Calculated properties

We ran PBEsol on the band of the Ge-H stretch of GeH bonded to three Si (2 modes per cell) at the reacting site before the step H* + H* → H2(g) (at two top atoms that face each other across a trough (Ge-H and Ge-H)) on H-covered Si(110) (1.3 nm² cell) and found that its intensity-weighted band centre (harmonic) is 2003 cm^-1. We ran RPBE ΔSCF on r2SCAN+rVV10 geometries on an N atom (in C2H7NSi; bonded to 2 C and Si, and to Ir of the surface) of reacted SiH3(NMe2) (split into C2H7NSi (on Ir and O), H (on Ir) and OH (with O from the slab, with no bond to the surface)) on Ir(111) slab with a p(2×2) array of O adatoms in threefold fcc positions (¼ monolayer) (coverage = 0.98/nm2) (remark: not checked against measurements; other products may be lower) and found that its core-level N 1s binding-energy shift (relative to N bonded to 2 C and Si in gaseous SiH3(NMe2), after adding the adsorbate-free surface's work function) is -0.15 eV. When a substitutional vanadium impurity at the Mg site in magnesium oxide (MgO) in Fm3̄m (charge-state-specific ground-state geometry) is calculated with r2SCAN (remark: not checked against measurements), the E(2+/+) - E_VBM is 1.36 eV, the ∂(ε(+2/+1) − E_VBM)/∂P is -10 meV/GPa and the pressure coefficient of EC − ε(+2/+1) is 71 meV/GPa. When Al(C2H5)2(EtCp) adsorbed on Al-terminated NiAl(100) is calculated with detailed balance with unit sticking on rev-vdW-DF2 (remark: this method missed its lab check on binding energies; an adsorbate's ring lies on the surface, and has nearly left its metal; some starts fell apart, so it may be short-lived), the common logarithm of the desorption rate coefficient k_des in s⁻¹ at 200 °C is -10.7, the common logarithm of the desorption rate coefficient k_des in s⁻¹ at 300 °C is -5.2 and the common logarithm of the desorption rate coefficient k_des in s⁻¹ at 400 °C is -1.4. When a ferroelectric o-phase (Pca21) Hf₀.₅Zr₀.₅O₂ (001) layer between two grounded W (110) contacts (8 cation planes thick, ordered alloy, bcc W strained to the oxide's in-plane lattice, abrupt single-domain model, P relative to fluorite (cubic), top W electrode with its interface plane replaced by Nb, P away from the top interface) is calculated with RPBE on r2SCAN+rVV10 geometries (remark: the same calculation in HSE06 missed its lab check), the φBn at the interface where P points from the electrode into the film is 1.01 eV, the electron Schottky barrier height with polarization pointing toward the interface is 1.81 eV, the p-type SBH (polarization away from the interface) is 3.17 eV and the hole injection barrier at the electrode to which the polarization points is 2.36 eV. When a regular Hf-O bond near the interface of HfO2/nitrided SiO2 on Si(001) (1.1 Å into the amorphous SiO2 from interface 2, the first interface of SiO2 with HfO2, total charge 0, reaction: Hf-O + HF → Hf-F + H-O) is calculated with HISS (remark: one path at one site in one model; may include a change elsewhere in the stack; not checked against measurements), the initial-state energy on the reaction path, measured from the bare neutral site and isolated HF is -0.22 eV and the energy of the reaction-path end point relative to the neutral site and HF at infinite separation is 1.52 eV. We ran PBEsol + spin-orbit coupling + Landauer transport on S at the Σ5 (310)[001] symmetric tilt grain boundary in bcc W (interstitial solute, 1.26×10¹⁴ atoms/cm²) (remark: the same calculation in r2SCAN missed its lab check on pure metals' clean boundaries; may not be converged) and found that its solute-induced increase in specific grain boundary resistance is 0.070 fΩ m², its specific resistance is 1.31 fΩ m², its mean electron reflectance is 51.5 % and its area-normalised Landauer conductance, G/A is 0.3915 ×10¹⁵ S/m². When a Ga atom (bonded to 4 O; 3.05 Å from the defect) at an O vacancy (charge +2; the missing O was bonded to 2 Ga and 1 Zn; nearest metals Ga at 3.0 Å, Zn at 3.0 Å, Ga at 3.0 Å, Ga at 3.0 Å and Ga at 3.7 Å) in amorphous Ga-Zn mixed oxide with a molar Ga-to-Zn ratio of 1:1 is calculated with HSE06 on r2SCAN geometries (remark: such values missed their lab check; a learned potential made the glass; includes a lasting rearrangement of the glass; the sign means little, as η is near 1), the quadrupole interaction constant C_Q of the ⁷¹Ga nucleus is 25.7 MHz. When gaseous CHCCHCCO (10 Pa in 100 Pa N₂) is calculated with unimolecular rate theory on CCSD(T)//PBE0-D3(BJ) (remark: the same calculation in ωB97M-V missed its lab check on main-group rates; faster routes may be missing), the log10(k_max / s⁻¹) for total one-step unimolecular decomposition at 100 °C, with k_max an upper bound is -32.8, the log10(k_max / s⁻¹) for total one-step unimolecular decomposition at 200 °C, with k_max an upper bound is -22.3, the log10(k_max / s⁻¹) for total one-step unimolecular decomposition at 300 °C, with k_max an upper bound is -15.4, the log10(k_max / s⁻¹) for total one-step unimolecular decomposition at 400 °C, with k_max an upper bound is -10.5 and the lower bound on decomposition temperature T_dec, defined by a total one-step unimolecular rate of 0.01 s⁻¹ is 705 °C. We ran r2SCAN+rVV10//rev-vdW-DF2 on SiI₂CH₃* → SiICH₃* + I* on the Sc/Si-terminated ScSi(010) surface (lattice constants c < a < b) (remark: the same calculation in rev-vdW-DF2 missed its lab check; further bonds break past the saddle; the top lies below the separated reactants or products) and found that its Ea from the adsorbed reactant is 0.06 eV. We ran harmonic transition-state theory on RPBE//rev-vdW-DF2 on the elementary step cyclo[C(CH₂O)CHCHCHCH]* → cyclo[C(CHO)CHCHCHCH]* + H* on the Pt(111) surface and found that its log10 kf(200 °C) in s⁻¹ is 10.0, its log10 kf(300 °C) in s⁻¹ is 10.5, its log10 kf(400 °C) in s⁻¹ is 10.9 and its log10 of the reverse rate constant in s⁻¹ at 300 °C, per site at unit coverages is 5.9. When a Ga atom (bonded to 4 O; 3.38 Å from the defect) at an O vacancy with two H 4.0 and 5.8 Å away (charge +2; as one H on metal and a hydroxyl; the missing O was bonded to 3 Ga; the metals nearest to the vacant site are Ga at 2.1 Å, Ga at 2.2 Å, Ga at 2.6 Å, Ga at 2.8 Å and Ga at 3.0 Å) in amorphous In-Ga mixed oxide with a molar In-to-Ga ratio of 1:5 is calculated with r2SCAN (remark: not checked against measurements; a learned potential made the glass; includes a lasting rearrangement of the glass; without the cell's charged background, about 0.2 eV higher per unit of positive charge; with the core hole its sign may differ), the Ga 1s BE shift (initial state only) vs. mean Ga BE of the defect-free film is -0.12 eV and the defect-induced initial-state shift in the Ga 1s binding energy of the same atom is 0.02 eV. When the second transition state in the aqueous cleavage of the Si-O bond of Si(CH3)(OH)2-OSi(OH)3 (a cluster model of a low-k organosilicate) by F⁻ with NH4⁺ (3 further explicit waters, etchant at 1 mol/L, its parts already together, associative path; at this point: Si-O breaks) is calculated with ωB97M-V/SMD//B3LYP-D4, the Si–O(leaving group) Wiberg bond index is 0.21, the partial charge on the central Si from IAO population analysis is 1.84 e and the net atomic charge of the leaving O from IAO population analysis is -1.06 e. We ran rev-vdW-DF2//r2SCAN+rVV10 on the etch step *HfF2 + HF(g) → *HfF2-F + H (on 1 O), where F is shared with Hf (HF splitting its H-F bond; once the site has reacted with 2 HF) on bare monoclinic HfO2(001) (1.06 nm² cell) (remark: not checked against measurements; a barrierless path may exist; a higher saddle may lie on the way; a lower path may exist; the saddle covers only a later part of the step; the saddle may be that of another motion; the surface is metastable, as it has a lower form) and found that its energy barrier from the adsorbed state is 0.28 eV and its apparent activation barrier relative to the separated reactants is -0.19 eV. When a Ga atom (neighbours O at 1.83, 1.89, 1.91, 1.92 and 2.11 Å; nearest metal Ga at 2.71 Å; 4.63 Å from the defect) at an O vacancy (charge +1; the missing O was bonded to 2 Ga and 1 Zn; nearest metals Zn at 1.4 Å, Ga at 2.1 Å, Ga at 2.5 Å, Ga at 2.7 Å and Ga at 3.3 Å) in amorphous Ga-Zn mixed oxide with a molar Ga-to-Zn ratio of 1:2 is calculated with LAK on r2SCAN geometries (remark: not checked against measurements; a learned potential made the glass; the isotropic part lacks core polarization; this form is never the stable one in HSE06), the ⁶⁹Ga isotropic hyperfine coupling constant is 35.6 MHz, the ⁶⁹Ga principal hyperfine coupling (smallest in magnitude) is 34.6 MHz, the ⁶⁹Ga hyperfine coupling Ayy (intermediate-magnitude principal value) is 35.4 MHz and the largest-magnitude ⁶⁹Ga A-tensor principal component is 36.9 MHz. When gaseous NbCl5(thf)⁺ (doublet, cation of: pentachloro(tetrahydrofuran)niobium) is calculated with ωB97X-D3(BJ), the q_Hirshfeld(Nb) is 0.75 e, the least positive chlorine partial atomic charge (Hirshfeld) is -0.05 e, the highest net charge on an individual chlorine atom from Hirshfeld population analysis is 0.02 e, the Hirshfeld charge on the THF ligand is 0.33 e, the Hirshfeld spin density on Nb is 0.00 and the lowest Hirshfeld spin population on a single Cl atom is 0.00.